When Ag2CdTe4Ti (I-42m, no. 121) (temperature: 300, bands: hse06, carriers: holes, doping: 19) is calculated with AMSET without the carriers' screening of phonons (r2SCAN's bands fitted to HSE06's, with spin-orbit coupling), the Seebeck coefficient with 10¹⁹ holes per cm³ at 300 K by AMSET is 351 μV/K, the peak power factor with holes at 300 K by AMSET is 9.2 μW/(cm K²), the peak power factor with holes at 300 K by AMSET along the best axis is 13.7 μW/(cm K²), the ratio of the best axis's peak power factor with holes at 300 K by AMSET to the worst axis's at that doping is 82.7 and the peak figure of merit with holes at 300 K for an assumed lattice is 0.23.
When BiCuTe2 (P3m1, no. 156) (temperature: 300, bands: hse06, carriers: holes, doping: 19) is calculated with AMSET without the carriers' screening of phonons (r2SCAN's bands fitted to HSE06's, with spin-orbit coupling), the Seebeck coefficient with 10¹⁹ holes per cm³ at 300 K by AMSET is 279 μV/K, the peak power factor with holes at 300 K by AMSET is 35.6 μW/(cm K²), the peak power factor with holes at 300 K by AMSET along the best axis is 47.5 μW/(cm K²), the ratio of the best axis's peak power factor with holes at 300 K by AMSET to the worst axis's at that doping is 4.0 and the peak figure of merit with holes at 300 K for an assumed lattice is 0.62.
We ran AMSET (r2SCAN's bands fitted to HSE06's, with spin-orbit coupling) on Ca4SbBr5 (Cmmm) (temperature: 300, bands: hse06, carriers: holes, doping: 19) and found that its Seebeck coefficient with 10¹⁹ holes per cm³ at 300 K by AMSET is 304 μV/K, its peak power factor with holes at 300 K by AMSET is 8.4 μW/(cm K²) and its peak figure of merit with holes at 300 K for an assumed lattice is 0.21.
When wurtzite AlSb (P63mc) (temperature: 300, bands: hse06, carriers: holes, doping: 19) is calculated with AMSET (r2SCAN's bands fitted to HSE06's, with spin-orbit coupling), the Seebeck coefficient with 10¹⁹ holes per cm³ at 300 K by AMSET is 201 μV/K, the peak power factor with holes at 300 K by AMSET is 22.1 μW/(cm K²), the peak power factor with holes at 300 K by AMSET along the best axis is 22.0 μW/(cm K²), the ratio of the best axis's peak power factor with holes at 300 K by AMSET to the worst axis's at that doping is 1.0 and the peak figure of merit with holes at 300 K for an assumed lattice is 0.30.
We ran AMSET without the carriers' screening of phonons (r2SCAN's bands fitted to HSE06's, with spin-orbit coupling) on AuSbTe (P212121) and found that its Seebeck coefficient with 10¹⁹ holes per cm³ at 300 K by AMSET is 217 μV/K, its rate at which polar phonons scatter holes in the pure crystal at 300 K is 6.3 per ps, its share of polar phonons in the pure crystal's scattering of holes at 300 K is 59 % and its conductivity with 10¹⁹ holes per cm³ at 300 K by AMSET is 436 S/cm.
When As2Cd (I4_122, no. 98) (temperature: 300, bands: hse06, carriers: holes, doping: 19) is calculated with AMSET without the carriers' screening of phonons (r2SCAN's bands fitted to HSE06's, with spin-orbit coupling), the Seebeck coefficient with 10¹⁹ holes per cm³ at 300 K by AMSET is 286 μV/K, the peak power factor with holes at 300 K by AMSET is 22.1 μW/(cm K²), the peak power factor with holes at 300 K by AMSET along the best axis is 30.4 μW/(cm K²), the ratio of the best axis's peak power factor with holes at 300 K by AMSET to the worst axis's at that doping is 1.7 and the peak figure of merit with holes at 300 K for an assumed lattice is 0.36.
We ran AMSET without the carriers' screening of phonons (r2SCAN's bands fitted to HSE06's, with spin-orbit coupling) on AgHg2AlTe4 (I-42m) (temperature: 300, bands: hse06, carriers: holes, doping: 19) and found that its Seebeck coefficient with 10¹⁹ holes per cm³ at 300 K by AMSET is 288 μV/K, its peak power factor with holes at 300 K by AMSET is 7.0 μW/(cm K²), its peak power factor with holes at 300 K by AMSET along the best axis is 7.1 μW/(cm K²), its ratio of the best axis's peak power factor with holes at 300 K by AMSET to the worst axis's at that doping is 1.0 and its peak figure of merit with holes at 300 K for an assumed lattice is 0.18.
When Pb2S5 (C2, no. 5) (temperature: 300, bands: hse06, carriers: holes, doping: 19) is calculated with AMSET (r2SCAN's bands fitted to HSE06's, with spin-orbit coupling), the Seebeck coefficient with 10¹⁹ holes per cm³ at 300 K by AMSET is 254 μV/K, the peak power factor with holes at 300 K by AMSET is 14.0 μW/(cm K²), the peak power factor with holes at 300 K by AMSET along the best axis is 23.9 μW/(cm K²), the ratio of the best axis's peak power factor with holes at 300 K by AMSET to the worst axis's at that doping is 433.9 and the peak figure of merit with holes at 300 K for an assumed lattice is 0.33.
We ran AMSET without the carriers' screening of phonons (r2SCAN's bands fitted to HSE06's, with spin-orbit coupling) on BaLaThCuAu2Bi4 (Cc) (temperature: 300, bands: hse06, carriers: holes, doping: 19) and found that its Seebeck coefficient with 10¹⁹ holes per cm³ at 300 K by AMSET is 238 μV/K, its peak power factor with holes at 300 K by AMSET is 32.2 μW/(cm K²), its peak power factor with holes at 300 K by AMSET along the best axis is 52.6 μW/(cm K²), its ratio of the best axis's peak power factor with holes at 300 K by AMSET to the worst axis's at that doping is 3.3 and its peak figure of merit with holes at 300 K for an assumed lattice is 0.44.
We ran AMSET (r2SCAN's bands fitted to HSE06's, with spin-orbit coupling) on BePo (P6_3mc, no. 186) (temperature: 300, bands: hse06, carriers: holes, doping: 19) and found that its Seebeck coefficient with 10¹⁹ holes per cm³ at 300 K by AMSET is 155 μV/K, its peak power factor with holes at 300 K by AMSET is 11.8 μW/(cm K²), its peak power factor with holes at 300 K by AMSET along the best axis is 15.2 μW/(cm K²), its ratio of the best axis's peak power factor with holes at 300 K by AMSET to the worst axis's at that doping is 1.1 and its peak figure of merit with holes at 300 K for an assumed lattice is 0.22.
When Ga2InOs (P-42_1m, no. 113) (temperature: 300, bands: hse06, carriers: holes, doping: 19) is calculated with AMSET without the carriers' screening of phonons (r2SCAN's bands fitted to HSE06's, with spin-orbit coupling), the Seebeck coefficient with 10¹⁹ holes per cm³ at 300 K by AMSET is 327 μV/K, the peak power factor with holes at 300 K by AMSET is 20.2 μW/(cm K²), the peak power factor with holes at 300 K by AMSET along the best axis is 27.4 μW/(cm K²), the ratio of the best axis's peak power factor with holes at 300 K by AMSET to the worst axis's at that doping is 1.7 and the peak figure of merit with holes at 300 K for an assumed lattice is 0.48.
We ran AMSET without the carriers' screening of phonons (r2SCAN's bands fitted to HSE06's, with spin-orbit coupling) on half-Heusler CoSnV (temperature: 300, bands: hse06, carriers: holes, doping: 19) and found that its Seebeck coefficient with 10¹⁹ holes per cm³ at 300 K by AMSET is 516 μV/K, its peak power factor with holes at 300 K by AMSET is 81.8 μW/(cm K²), its peak power factor with holes at 300 K by AMSET along the best axis is 81.8 μW/(cm K²), its ratio of the best axis's peak power factor with holes at 300 K by AMSET to the worst axis's at that doping is 1.0 and its peak figure of merit with holes at 300 K for an assumed lattice is 1.23.
We ran AMSET without the carriers' screening of phonons (r2SCAN's bands fitted to HSE06's, with spin-orbit coupling) on CoGeNb (F-43m, no. 216) (temperature: 300, bands: hse06, carriers: holes, doping: 19) and found that its Seebeck coefficient with 10¹⁹ holes per cm³ at 300 K by AMSET is 413 μV/K, its peak power factor with holes at 300 K by AMSET is 102.1 μW/(cm K²), its peak power factor with holes at 300 K by AMSET along the best axis is 102.1 μW/(cm K²), its ratio of the best axis's peak power factor with holes at 300 K by AMSET to the worst axis's at that doping is 1.0 and its peak figure of merit with holes at 300 K for an assumed lattice is 1.24.
When CsHgScTe3 (Cmcm, no. 63) (temperature: 300, bands: hse06, carriers: holes, doping: 19) is calculated with AMSET without the carriers' screening of phonons (r2SCAN's bands fitted to HSE06's, with spin-orbit coupling), the Seebeck coefficient with 10¹⁹ holes per cm³ at 300 K by AMSET is 211 μV/K, the peak power factor with holes at 300 K by AMSET is 2.7 μW/(cm K²), the peak power factor with holes at 300 K by AMSET along the best axis is 5.1 μW/(cm K²), the ratio of the best axis's peak power factor with holes at 300 K by AMSET to the worst axis's at that doping is 161.5 and the peak figure of merit with holes at 300 K for an assumed lattice is 0.07.
We ran AMSET without the carriers' screening of phonons (r2SCAN's bands fitted to HSE06's, with spin-orbit coupling) on As16HgMg3 (C2, no. 5) (temperature: 300, bands: hse06, carriers: holes, doping: 19) and found that its Seebeck coefficient with 10¹⁹ holes per cm³ at 300 K by AMSET is 299 μV/K, its peak power factor with holes at 300 K by AMSET is 7.7 μW/(cm K²), its peak power factor with holes at 300 K by AMSET along the best axis is 22.0 μW/(cm K²), its ratio of the best axis's peak power factor with holes at 300 K by AMSET to the worst axis's at that doping is 43.3 and its peak figure of merit with holes at 300 K for an assumed lattice is 0.20.
We ran AMSET without the carriers' screening of phonons (r2SCAN's bands fitted to HSE06's, with spin-orbit coupling) on Ag2CdSnTe4 (I-4, no. 82) (temperature: 300, bands: hse06, carriers: holes, doping: 19) and found that its Seebeck coefficient with 10¹⁹ holes per cm³ at 300 K by AMSET is 259 μV/K, its peak power factor with holes at 300 K by AMSET is 11.5 μW/(cm K²), its peak power factor with holes at 300 K by AMSET along the best axis is 11.7 μW/(cm K²), its ratio of the best axis's peak power factor with holes at 300 K by AMSET to the worst axis's at that doping is 1.1 and its peak figure of merit with holes at 300 K for an assumed lattice is 0.28.
We ran AMSET in r2SCAN on rhombohedral BN (temperature: 300, carriers: holes, doping: 19) and found that its Seebeck coefficient with 10¹⁹ holes per cm³ at 300 K by AMSET is 506 μV/K.
When Au3Bi4Y3 (I-43d, no. 220) (temperature: 300, bands: hse06, carriers: holes, doping: 19) is calculated with AMSET without the carriers' screening of phonons (r2SCAN's bands fitted to HSE06's, without spin-orbit coupling), the Seebeck coefficient with 10¹⁹ holes per cm³ at 300 K by AMSET is 461 μV/K, the peak power factor with holes at 300 K by AMSET is 129.3 μW/(cm K²), the peak power factor with holes at 300 K by AMSET along the best axis is 129.3 μW/(cm K²), the ratio of the best axis's peak power factor with holes at 300 K by AMSET to the worst axis's at that doping is 1.0 and the peak figure of merit with holes at 300 K for an assumed lattice is 1.80.
When PbTe (P6_3/mmc, no. 194) (temperature: 300, bands: hse06, carriers: holes, doping: 19) is calculated with AMSET without the carriers' screening of phonons (r2SCAN's bands fitted to HSE06's, with spin-orbit coupling), the Seebeck coefficient with 10¹⁹ holes per cm³ at 300 K by AMSET is 50 μV/K, the peak power factor with holes at 300 K by AMSET is 1.5 μW/(cm K²), the peak power factor with holes at 300 K by AMSET along the best axis is 1.9 μW/(cm K²), the ratio of the best axis's peak power factor with holes at 300 K by AMSET to the worst axis's at that doping is 3.5 and the peak figure of merit with holes at 300 K for an assumed lattice is 0.04.
When BaCu2SnTe4 (Ama2, no. 40) (temperature: 300, bands: hse06, carriers: holes, doping: 19) is calculated with AMSET without the carriers' screening of phonons (r2SCAN's bands fitted to HSE06's, with spin-orbit coupling), the Seebeck coefficient with 10¹⁹ holes per cm³ at 300 K by AMSET is 263 μV/K, the peak power factor with holes at 300 K by AMSET is 10.3 μW/(cm K²), the peak power factor with holes at 300 K by AMSET along the best axis is 12.6 μW/(cm K²), the ratio of the best axis's peak power factor with holes at 300 K by AMSET to the worst axis's at that doping is 1.4 and the peak figure of merit with holes at 300 K for an assumed lattice is 0.22.
We ran AMSET in r2SCAN on CaO5Ti2 (Cmcm, no. 63) (temperature: 300, carriers: holes, doping: 19) and found that its Seebeck coefficient with 10¹⁹ holes per cm³ at 300 K by AMSET is 363 μV/K.
We ran AMSET without the carriers' screening of phonons (r2SCAN's bands fitted to HSE06's, with spin-orbit coupling) on SeTe5 (P2/c, no. 13) (temperature: 300, bands: hse06, carriers: holes, doping: 19) and found that its Seebeck coefficient with 10¹⁹ holes per cm³ at 300 K by AMSET is 411 μV/K.
When Au3Bi2PbPt2Sc5Sn2 (Imm2, no. 44) (temperature: 300, bands: hse06, carriers: holes, doping: 19) is calculated with AMSET without the carriers' screening of phonons (r2SCAN's bands fitted to HSE06's, with spin-orbit coupling), the Seebeck coefficient with 10¹⁹ holes per cm³ at 300 K by AMSET is 277 μV/K, the peak power factor with holes at 300 K by AMSET is 63.1 μW/(cm K²), the peak power factor with holes at 300 K by AMSET along the best axis is 67.7 μW/(cm K²), the ratio of the best axis's peak power factor with holes at 300 K by AMSET to the worst axis's at that doping is 1.1 and the peak figure of merit with holes at 300 K for an assumed lattice is 1.01.
We ran AMSET (r2SCAN's bands fitted to HSE06's, with spin-orbit coupling) on AlGaN2 (Pmc2_1, no. 26) (temperature: 300, bands: hse06, carriers: holes, doping: 19) and found that its Seebeck coefficient with 10¹⁹ holes per cm³ at 300 K by AMSET is 421 μV/K, its peak power factor with holes at 300 K by AMSET is 33.5 μW/(cm K²), its peak power factor with holes at 300 K by AMSET along the best axis is 36.9 μW/(cm K²), its ratio of the best axis's peak power factor with holes at 300 K by AMSET to the worst axis's at that doping is 1.2 and its peak figure of merit with holes at 300 K for an assumed lattice is 0.54.